Computed values

W7Mo24Cr [Fm-3m] by r²SCAN → formation energy 0.02 eV/atom
Ba4HfO6 [#167] by r²SCAN (remark: without LO-TO splitting) → highest zone-center phonon 583 cm-1